Relaxed structures from a DFT study of these cases:
- an O vacancy with added F near the interface of Al2O3 on In-terminated InAs(001)
- an O vacancy near the interface of Al2O3 on In-terminated InAs(001)

They can include metastable forms and reference structures, such as a clean host or a free molecule. Learned potentials proposed many of the starting structures, and made any amorphous part.

A periodic cell (Al62As40H2In48O103), relaxed in r2SCAN:
255
Lattice="12.2171 0 0 0 12.2171 0 -0.1269 -0.2775 28.9809" pbc="T T T"
In 3.285 5.436 0.009
In 2.678 0.162 0.322
In 6.293 8.767 0.531
In 11.931 9.006 0.479
In 6.156 2.972 0.615
In 8.938 6.121 0.554
In 9.236 11.824 0.636
As 1.392 4.187 1.449
As 4.439 7.309 1.641
As 1.45 10.554 1.766
As 10.737 1.316 1.915
As 4.399 1.471 1.857
As 7.414 10.601 2.003
As 7.556 4.558 2.113
As 10.632 7.396 2.067
In 0.08 5.793 3.244
In 2.999 8.955 3.208
In 2.87 3.005 3.334
In 9.167 2.919 3.377
In 9.066 9.024 3.411
In 0.038 12.039 3.45
In 5.892 12.15 3.446
In 5.916 6.035 3.477
As 1.505 7.432 4.798
As 1.5 1.408 4.935
As 7.567 1.401 4.872
As 4.43 4.436 4.935
As 10.72 4.409 4.888
As 7.529 7.526 4.935
As 4.447 10.479 4.867
As 10.637 10.535 4.911
In 6.04 2.919 6.418
In 9.112 5.949 6.357
In 12.168 8.943 6.37
In 6.04 9.056 6.448
In 2.999 12.055 6.426
In 9.083 12.069 6.412
In 12.162 2.883 6.463
In 2.977 6.003 6.467
As 4.539 1.362 7.95
As 10.602 1.373 7.947
As 7.589 4.447 7.925
As 10.614 7.453 7.928
As 1.456 10.515 7.906
As 1.458 4.439 7.962
As 4.574 7.483 7.966
As 7.559 10.575 7.976
In 3.074 9.074 9.422
In 12.141 12.047 9.432
In 3.016 2.924 9.458
In 9.1 2.92 9.474
In 6.072 5.93 9.521
In 12.1 5.904 9.487
In 9.074 8.986 9.456
In 6.064 12.105 9.542
As 1.544 7.462 10.809
As 1.433 1.406 10.944
As 10.609 10.538 10.948
As 7.576 1.46 11.047
As 4.552 4.371 11.04
As 7.598 7.46 11.047
As 4.524 10.578 11.05
As 10.631 4.356 11.079
In 0.078 9.013 12.284
In 2.927 5.931 12.43
In 9.119 -0.111 12.487
In 3.016 0.013 12.499
In -0.032 2.829 12.637
In 9.134 5.927 12.602
In 6.024 8.969 12.568
In 6.065 2.906 12.701
As 10.97 7.413 13.801
As 1.339 10.714 13.87
As 4.352 7.464 13.988
As 7.562 10.61 13.966
As 1.59 4.35 14.092
As 10.656 1.247 14.201
As 4.47 1.36 14.226
As 7.484 4.594 14.215
In 9.369 9.063 15.014
In 2.918 9.322 15.309
In 8.769 2.635 15.355
In 0.067 5.895 15.527
H 8.374 7.709 15.546
In 3.602 3.471 15.658
In 11.989 11.714 15.748
In 5.922 11.856 15.674
In 5.546 5.856 15.821
O 7.216 1.334 15.994
O 4.704 10.004 16.139
O 11.058 9.883 16.234
O 6.528 7.598 16.72
O 10.978 5.067 16.789
O 1.362 6.83 17.034
O 1.221 0.146 17.199
O 4.118 7.209 17.249
Al 5.191 8.632 17.162
O 2.464 2.721 17.367
O 8.958 2.663 17.415
O 1.815 9.697 17.419
O 8.557 9.74 17.372
O 9.777 7.636 17.545
Al 8.012 8.017 17.546
Al 9.835 5.89 17.733
Al 7.285 1.341 17.754
O 11.503 1.838 17.81
O 8.173 5.309 17.811
Al 10.529 9.258 17.802
O 6.109 -0.023 17.911
Al 0.979 1.765 17.898
Al 2.823 6.328 17.948
Al 1.178 8.247 18.093
Al 1.895 11.214 18.352
O 8.678 0.498 18.483
Al 8.219 3.758 18.565
O 5.667 9.544 18.571
Al 8.676 11.001 18.579
Al 10.019 1.778 18.712
O 6.733 2.755 18.734
O 10.445 10.755 18.794
O 11.88 8.549 18.898
Al 5.117 11.184 18.945
O 3.464 11.545 18.888
Al 2.95 3.173 19.008
O 2.587 4.935 19.067
O 2.39 7.554 19.241
O 7.527 7.688 19.266
O 5.52 5.088 19.401
O 10.022 5.895 19.49
O 1.6 2.176 19.612
O 9.225 3.061 19.867
Al 6.358 6.483 19.875
O 0.817 11.552 19.866
Al 5.819 3.514 20.049
O 8.007 10.225 19.959
O 4.24 2.652 20.104
Al 6.555 9.131 20.17
Al 11.219 11.537 20.152
O 10.651 0.968 20.323
O 0.223 6.205 20.336
O 5.248 7.79 20.367
O 11.565 3.42 20.513
Al 11.12 5.054 20.544
Al 11.594 7.864 20.536
Al 3.541 7.956 20.53
Al 1.866 5.634 20.595
O 5.532 10.758 20.737
Al 9.056 6.603 20.844
O 9.854 8.164 20.956
Al 0.831 2.79 21.079
O 7.45 6.057 21.221
O 2.963 9.454 21.219
Al 1.54 -0.048 21.417
Al 10.098 2.403 21.378
Al 8.914 9.736 21.425
O 3.058 6.555 21.485
O 10.598 10.545 21.505
O 3.295 0.091 21.607
O 5.935 1.074 21.641
Al 4.236 1.634 21.636
O 6.706 3.57 21.578
O 1.719 4.206 21.671
O 10.108 5.529 21.886
O 0.277 8.31 21.921
O 7.337 8.799 21.916
Al 4.082 10.664 21.915
O 0.836 1.4 22.138
Al 6.599 11.724 22.225
O 8.773 1.671 22.348
O 8.274 11.157 22.353
Al 1.634 9.354 22.473
O 0.826 10.95 22.451
Al 7.077 2.16 22.61
Al 7.077 5.131 22.698
O 3.833 2.68 22.929
O 10.984 2.981 22.954
O 5.262 5.157 22.973
Al 4.023 6.415 22.954
Al 11.405 10.767 23.086
O 4.809 7.927 23.163
O 5.359 10.935 23.16
O 0.15 5.642 23.413
Al 6.525 8.151 23.362
Al 8.976 0.196 23.454
O 10.844 0.216 23.512
O 8.459 4.34 23.521
Al 1.521 4.606 23.462
Al 10.429 4.959 23.598
O 3.004 10.424 23.585
Al 12.064 1.7 23.68
O 7.153 0.573 23.783
Al 0.011 7.453 23.806
O 1.771 8.251 23.795
Al 4.788 3.714 23.91
O 7.218 6.608 23.927
O 2.885 5.612 24.082
O 6.35 2.845 24.18
O 11.472 9.373 24.161
O 1.078 3.152 24.328
O 10.461 6.726 24.295
Al 4.258 11.329 24.436
O 8.928 11.326 24.949
O 4.489 0.702 25.049
O 6.567 9.055 24.959
Al 2.618 9.207 25.04
Al 8.329 3.621 25.125
O 0.6 0.913 25.262
Al 6.489 1.266 25.334
O 10.059 4.15 25.352
O 4.486 4.42 25.545
Al 7.483 10.45 25.524
Al 7.241 6.373 25.711
O 0.399 7.562 25.67
Al 3.6 6.014 25.772
O 3.482 7.83 25.786
O 4.218 10.178 25.766
O 8.177 2.002 25.9
Al 1.313 2.456 25.925
Al 11.957 9.266 25.895
Al 10.379 6.869 26.023
O 1.411 10.178 25.985
Al 5.138 8.462 26.107
O 7.23 4.614 26.156
O 6.449 11.72 26.211
O 5.613 6.76 26.303
O 11.365 10.903 26.434
Al 0.653 11.781 26.426
O 8.655 7.096 26.457
Al 4.104 1.358 26.647
Al 9.685 11.168 26.557
O 5.657 2.194 26.735
O 2.756 2.328 26.801
Al 5.656 3.978 26.768
Al 10.904 4.044 26.882
O 10.677 8.412 26.9
O 8.403 9.963 26.934
O 2.377 5.685 27.049
O 11.427 5.726 27.021
O 0.188 3.146 27.058
Al 0.805 6.61 27.116
Al 5.127 10.949 27.118
Al 8.727 1.788 27.613
O 9.507 0.213 27.708
O 5.524 9.341 27.682
O 4.059 -0.065 27.757
Al 9.067 8.563 27.757
O 10.057 2.902 27.943
O 0.936 0.347 28.009
H 9.175 5.086 28.049
O 5.032 4.251 28.395
O 0.957 7.589 28.507
In 11.941 2.049 28.838
O 7.554 1.584 28.857
O 7.975 7.708 28.908
O 9.994 9.719 28.964

A periodic cell (Al62As40H2In48O103), relaxed in r2SCAN:
255
Lattice="12.2171 0 0 0 12.2171 0 -0.1269 -0.2775 28.9809" pbc="T T T"
In 3.262 5.434 0.018
In 2.67 0.167 0.33
In 8.955 6.12 0.533
In 6.3 8.729 0.489
In 11.936 9.036 0.505
In 6.144 2.963 0.601
In 9.212 11.829 0.63
As 1.385 4.156 1.444
As 4.45 7.292 1.632
As 1.472 10.55 1.781
As 10.739 1.3 1.907
As 4.411 1.448 1.862
As 7.413 10.561 1.992
As 7.574 4.538 2.086
As 10.651 7.376 2.057
In 0.087 5.764 3.242
In 3.02 8.929 3.206
In 2.87 2.973 3.331
In 9.169 2.897 3.367
In 9.066 8.992 3.396
In 0.038 12.024 3.448
In 5.91 12.114 3.441
In 5.932 6.001 3.457
As 1.531 7.391 4.789
As 1.512 1.371 4.939
As 7.587 1.364 4.864
As 4.449 4.401 4.911
As 10.734 4.369 4.884
As 7.546 7.479 4.93
As 4.469 10.441 4.867
As 10.652 10.492 4.891
In -0.028 8.903 6.347
In 6.048 2.879 6.394
In 9.132 5.903 6.357
In 6.051 9 6.446
In 3.011 12.003 6.423
In 9.105 12.019 6.394
In 12.167 2.837 6.466
In 3.003 5.953 6.455
As 4.565 1.309 7.927
As 10.622 1.304 7.945
As 1.503 4.368 7.947
As 7.6 4.39 7.911
As 10.66 7.4 7.91
As 1.472 10.454 7.903
As 4.579 7.435 7.973
As 7.6 10.504 7.956
In 9.122 8.921 9.442
In 3.07 9.01 9.442
In 12.167 11.982 9.438
In 3.029 2.829 9.462
In 9.092 2.84 9.452
In -0.041 5.864 9.455
In 6.092 5.876 9.507
In 6.099 12.042 9.494
As 1.582 7.385 10.87
As 1.478 1.291 10.971
As 7.605 1.346 11.043
As 4.58 4.29 11.012
As 10.69 4.279 10.973
As 7.628 7.407 11.022
As 10.655 10.452 10.962
As 4.539 10.559 11.011
In 0.089 8.922 12.342
In 2.989 5.814 12.467
In 9.206 5.826 12.479
In 6.053 8.978 12.493
In 9.147 11.994 12.505
In 3.057 -0.086 12.58
In -0.005 2.785 12.575
In 5.982 2.719 12.655
As 10.943 7.296 13.836
As 4.461 7.427 13.94
As 7.652 4.297 14.004
As 1.494 10.474 13.951
As 7.544 10.563 14.023
As 1.593 4.244 14.072
As 10.755 1.139 14.154
As 4.36 1.415 14.306
H 8.045 7.443 14.671
In 9.378 8.989 14.988
In 6.58 6.401 15.136
In 8.88 2.452 15.368
In 0.108 5.778 15.527
In 2.966 9.058 15.556
In 12.112 11.618 15.679
In 5.838 11.909 15.668
In 3.598 3.689 15.869
O 7.263 1.264 16.01
O 11.041 9.872 16.186
O 4.727 10.066 16.156
O 10.985 5.118 16.848
O 6.646 7.764 16.775
O 1.393 6.802 16.969
O 1.176 0.081 17.244
O 3.961 7.568 17.201
Al 5.257 8.738 17.185
O 9.627 7.699 17.303
O 2.387 2.641 17.386
O 8.942 2.676 17.41
O 8.585 9.834 17.433
O 1.722 9.633 17.495
O 8.139 5.331 17.737
Al 9.77 5.959 17.671
Al 7.236 1.364 17.773
O 11.467 1.837 17.825
Al 2.925 6.287 17.815
Al 7.972 8.2 17.788
Al 10.514 9.312 17.759
O 6.006 0.073 17.93
Al 0.937 1.712 17.921
Al 1.128 8.137 18.112
Al 1.85 11.155 18.4
Al 8.181 3.796 18.518
O 8.621 0.552 18.56
O 5.83 9.613 18.581
Al 9.99 1.822 18.73
O 6.696 2.811 18.717
Al 8.711 11.069 18.661
O 11.779 8.47 18.846
O 10.477 10.793 18.805
O 3.439 11.41 18.921
Al 2.9 3.155 18.995
O 2.583 4.923 19.014
Al 5.116 11.207 18.96
O 2.34 7.44 19.256
O 5.481 5.151 19.442
O 9.964 6.037 19.437
O 7.572 7.684 19.422
O 1.568 2.142 19.639
O 9.189 3.138 19.852
O 0.798 11.566 19.907
Al 5.779 3.558 20.046
Al 6.3 6.525 19.974
O 8.035 10.238 20.006
O 4.21 2.672 20.105
Al 11.212 11.587 20.183
O 10.612 1.011 20.342
O 0.169 6.216 20.309
O 5.207 7.874 20.336
Al 6.537 9.208 20.271
O 11.517 3.459 20.481
Al 11.036 5.089 20.462
Al 1.851 5.693 20.496
Al 11.548 7.861 20.54
Al 3.487 7.969 20.516
Al 8.977 6.68 20.826
O 5.521 10.785 20.756
O 9.834 8.209 21.014
Al 0.78 2.824 21.053
O 2.932 9.47 21.219
O 7.395 6.113 21.304
Al 1.524 -0.004 21.44
Al 10.056 2.463 21.375
O 3.035 6.566 21.478
Al 8.916 9.775 21.489
O 10.587 10.598 21.537
O 3.279 0.12 21.622
Al 4.205 1.677 21.649
O 6.665 3.612 21.581
O 1.68 4.246 21.607
O 5.903 1.112 21.664
O 10.044 5.552 21.829
O 0.272 8.333 21.898
Al 4.058 10.684 21.923
O 7.314 8.846 21.975
O 0.797 1.443 22.138
Al 6.58 11.781 22.274
O 8.74 1.719 22.353
O 8.255 11.207 22.377
Al 1.614 9.379 22.485
O 0.822 10.989 22.487
Al 7.044 2.213 22.614
Al 7.036 5.166 22.754
O 3.788 2.721 22.947
O 10.952 3.032 22.933
O 5.219 5.196 22.984
Al 3.977 6.448 22.954
O 4.788 7.952 23.14
Al 11.398 10.818 23.114
O 5.338 10.963 23.171
Al 1.451 4.613 23.38
O 0.093 5.664 23.368
Al 6.493 8.177 23.413
Al 8.957 0.248 23.473
O 10.822 0.267 23.533
O 8.435 4.37 23.53
Al 10.398 4.993 23.555
O 2.999 10.421 23.588
Al 12.036 1.747 23.672
O 7.131 0.621 23.799
Al -0.018 7.47 23.777
O 1.761 8.255 23.801
Al 4.746 3.761 23.919
O 2.802 5.604 24.04
O 7.167 6.633 24.004
O 6.306 2.891 24.182
O 11.475 9.391 24.151
O 1.02 3.187 24.305
O 10.432 6.76 24.269
Al 4.24 11.338 24.452
O 6.542 9.104 24.985
Al 2.651 9.194 25.038
O 8.911 11.363 24.961
O 4.461 0.717 25.054
Al 8.327 3.66 25.141
O 0.617 0.931 25.243
Al 6.462 1.314 25.342
O 10.053 4.174 25.344
O 4.48 4.55 25.551
Al 7.468 10.49 25.551
Al 3.383 5.974 25.724
O 0.362 7.541 25.657
Al 7.283 6.423 25.793
O 3.549 7.773 25.751
O 4.191 10.178 25.783
O 8.156 2.033 25.899
Al 1.285 2.492 25.9
Al 11.974 9.288 25.882
Al 10.421 6.913 26.002
O 1.424 10.167 25.98
O 7.23 4.645 26.174
Al 5.173 8.464 26.192
O 6.425 11.761 26.223
O 11.378 10.938 26.391
Al 0.674 11.797 26.405
O 8.723 7.125 26.484
Al 4.071 1.416 26.633
O 5.81 6.893 26.58
Al 9.698 11.183 26.555
O 5.62 2.264 26.714
O 2.75 2.429 26.743
Al 5.639 4.059 26.779
Al 10.872 4.061 26.885
O 10.709 8.458 26.895
O 8.409 9.982 26.942
O 0.152 3.15 27.044
O 11.388 5.744 27.048
O 2.271 5.665 27.055
Al 0.742 6.626 27.146
Al 5.09 11.004 27.122
Al 8.712 1.791 27.607
O 4.017 -0.004 27.739
O 9.52 0.229 27.705
O 5.486 9.424 27.735
Al 9.096 8.58 27.756
O 10.032 2.913 27.948
O 0.953 0.362 27.989
H 9.123 5.067 28.025
O 5.002 4.259 28.41
O 0.954 7.631 28.503
O 7.524 1.552 28.831
In 11.919 2.041 28.818
O 8.025 7.732 28.931
O 10.016 9.746 28.959

A periodic cell (Al62As40H2In48O103), relaxed in r2SCAN:
255
Lattice="12.2171 0 0 0 12.2171 0 -0.1269 -0.2775 28.9809" pbc="T T T"
In 3.327 5.404 0.055
In 2.67 0.147 0.34
In 8.954 6.113 0.549
In 6.321 8.74 0.523
In 11.881 9.046 0.498
In 6.178 2.924 0.628
In 9.188 11.846 0.601
As 1.381 4.186 1.445
As 4.446 7.313 1.642
As 1.428 10.552 1.781
As 10.718 1.316 1.883
As 4.388 1.462 1.867
As 7.408 10.589 1.994
As 7.564 4.549 2.097
As 10.607 7.416 2.079
In 0.059 5.8 3.249
In 2.979 8.945 3.219
In 2.848 2.994 3.343
In 9.162 2.908 3.382
In 9.04 9.027 3.447
In 0.01 12.051 3.448
In 5.913 6.022 3.474
In 5.876 12.128 3.454
As 1.482 7.427 4.807
As 1.471 1.407 4.942
As 7.548 1.394 4.868
As 4.411 4.433 4.926
As 10.7 4.41 4.89
As 7.498 7.52 4.948
As 4.423 10.469 4.874
As 10.615 10.548 4.917
In 6.008 2.906 6.418
In 9.08 5.939 6.37
In 12.139 8.947 6.381
In 2.967 12.044 6.435
In 9.057 12.07 6.43
In 12.136 2.886 6.478
In 2.945 5.98 6.476
In 6.001 9.042 6.472
As 7.543 4.441 7.927
As 10.582 7.45 7.924
As 1.418 10.519 7.919
As 4.502 1.358 7.95
As 10.572 1.38 7.96
As 1.432 4.423 7.986
As 4.518 7.474 7.976
As 7.525 10.573 7.98
In 3.013 9.057 9.446
In 2.971 2.885 9.497
In 9.059 2.926 9.486
In 6 5.905 9.53
In 12.064 5.907 9.495
In 9.036 8.975 9.461
In 6.024 12.102 9.549
In 12.114 12.063 9.458
As 1.48 7.457 10.842
As 10.574 10.535 10.94
As 1.41 1.377 11.016
As 7.532 7.446 11.021
As 4.474 10.577 11.039
As 7.522 1.474 11.05
As 4.488 4.351 11.071
As 10.591 4.365 11.081
In 0.017 9.02 12.324
In 9.074 -0.113 12.459
In 2.844 5.897 12.47
In 5.954 8.948 12.541
In 2.988 -0.049 12.584
In 9.048 5.916 12.587
In 6.003 2.886 12.744
In 12.151 2.861 12.661
As 10.813 7.456 13.789
As 4.247 7.508 13.95
As 7.482 10.61 13.909
As 1.394 10.574 13.952
As 10.623 1.235 14.176
As 1.443 4.422 14.185
As 7.435 4.597 14.234
As 4.428 1.342 14.284
In 9.357 9.223 15.038
In 8.729 2.612 15.329
In 3.533 3.525 15.639
In -0.021 6.119 15.599
In 2.662 8.989 15.579
In 5.385 5.919 15.716
H 8.456 7.823 15.724
In 12.047 11.744 15.682
In 5.86 11.753 15.702
O 7.21 1.31 15.989
O 4.581 9.93 16.151
O 11.073 9.939 16.245
O 1.286 7.451 16.583
O 6.48 7.617 16.737
O 10.903 5.403 16.99
O 8.218 10.042 17.148
O 1.225 0.093 17.23
Al 5.125 8.634 17.213
O 4.084 7.169 17.335
O 2.462 2.715 17.36
O 9.06 2.855 17.37
Al 7.97 8.314 17.399
Al 7.237 1.294 17.73
O 11.538 1.875 17.748
O 9.727 7.913 17.736
O 2.058 9.664 17.729
Al 10.914 9.226 17.839
O 6.062 -0.015 17.922
Al 1.004 1.739 17.867
Al 9.756 6.161 17.971
Al 1.514 8.083 18.203
O 8.061 5.467 18.298
O 8.736 0.56 18.368
Al 8.758 11.044 18.45
Al 1.957 11.246 18.442
Al 10.057 1.837 18.644
Al 8.248 3.75 18.597
O 6.762 2.752 18.679
O 5.523 9.571 18.657
Al 4.03 6.245 18.827
O 10.509 10.704 18.752
O 12.111 8.465 18.949
Al 2.942 3.132 19.005
Al 5.07 11.25 18.993
O 3.463 11.777 19.014
O 5.49 5.082 19.122
O 7.506 7.908 19.137
O 2.837 4.885 19.202
Al 6.742 6.358 19.477
O 2.539 7.329 19.473
O 1.584 2.154 19.593
O 10.081 6.087 19.688
O 9.245 3.077 19.871
Al 5.761 3.495 19.919
O 8.11 10.326 19.891
O 0.832 11.574 19.9
O 5.117 7.321 19.973
O 4.246 2.604 20.079
Al 6.666 9.241 20.054
Al 11.244 11.558 20.118
O 10.662 0.98 20.254
O 0.238 6.165 20.4
O 11.549 3.4 20.534
Al 1.922 5.703 20.54
Al 11.134 5.038 20.6
Al 11.64 7.825 20.556
O 5.588 10.834 20.754
Al 3.753 7.896 20.902
Al 0.844 2.791 21.049
O 7.494 6.061 21.111
Al 9.142 6.619 21.136
O 9.907 8.193 21.128
O 3.048 9.476 21.228
Al 1.567 -0.02 21.43
Al 10.118 2.381 21.358
O 6.579 3.647 21.449
Al 8.956 9.796 21.382
O 10.63 10.599 21.489
O 1.703 4.207 21.614
O 3.314 0.148 21.69
O 5.944 1.181 21.737
Al 4.244 1.71 21.694
O 3.017 6.476 21.667
O 7.328 8.803 21.768
O 0.329 8.303 21.936
Al 4.126 10.74 21.91
O 10.124 5.402 22.02
O 0.828 1.415 22.13
O 8.784 1.637 22.284
Al 6.628 11.839 22.279
O 8.267 11.136 22.365
Al 1.686 9.375 22.459
O 0.872 10.962 22.46
Al 6.979 5.121 22.578
Al 7.148 2.359 22.656
O 4.845 7.899 22.697
O 3.676 2.804 22.911
O 11.012 3.001 23.001
O 5.252 5.158 23.093
Al 4.009 6.388 23.068
Al 11.444 10.778 23.076
Al 6.537 8.155 23.208
O 5.384 10.984 23.178
Al 9.003 0.192 23.44
O 8.073 3.978 23.416
Al 1.654 4.512 23.403
O 0.3 5.606 23.448
O 10.871 0.228 23.503
Al 10.801 4.933 23.634
O 3.034 10.408 23.6
Al 12.096 1.69 23.687
O 7.228 0.579 23.818
O 7.259 6.609 23.795
Al 0.128 7.47 23.8
O 1.865 8.234 23.756
Al 4.691 3.702 23.981
O 6.106 2.693 24.194
O 2.917 5.542 24.175
O 11.55 9.388 24.153
O 1.101 3.128 24.332
O 10.609 6.731 24.25
Al 4.264 11.319 24.459
O 6.536 9.032 24.827
O 8.975 11.277 24.913
Al 2.63 9.206 25.044
O 4.428 0.683 25.092
Al 8.341 3.61 25.104
O 0.616 0.9 25.269
Al 6.445 1.252 25.311
O 10.036 4.229 25.257
Al 7.483 10.439 25.423
O 4.47 4.385 25.64
Al 7.248 6.35 25.614
O 3.575 7.795 25.643
O 0.518 7.607 25.671
Al 3.625 5.981 25.837
O 4.231 10.149 25.779
O 8.153 2.017 25.88
Al 1.326 2.441 25.936
Al 11.99 9.267 25.893
Al 10.382 6.863 25.962
O 1.443 10.186 25.995
O 7.231 4.603 26.1
Al 5.187 8.459 26.086
O 5.654 6.753 26.244
O 6.44 11.684 26.159
O 8.66 7.066 26.349
O 11.38 10.886 26.445
Al 0.661 11.776 26.439
Al 9.685 11.102 26.544
Al 4.096 1.335 26.698
O 5.665 2.146 26.789
O 2.749 2.315 26.848
Al 5.691 3.93 26.791
Al 10.887 4.058 26.833
O 10.671 8.394 26.828
O 8.365 9.906 26.847
O 11.455 5.73 26.934
O 0.167 3.154 27.019
O 2.411 5.746 27.12
Al 0.816 6.636 27.128
Al 5.147 10.927 27.122
Al 8.714 1.759 27.577
O 9.476 0.179 27.654
Al 9.058 8.541 27.694
O 5.56 9.309 27.662
O 4.076 -0.104 27.788
O 10.032 2.896 27.858
O 0.937 0.352 28.015
H 9.272 5.124 28.033
O 5.083 4.239 28.419
O 0.892 7.63 28.509
In 11.938 2.067 28.82
O 7.976 7.666 28.83
O 7.584 1.534 28.865
O 9.959 9.736 28.872
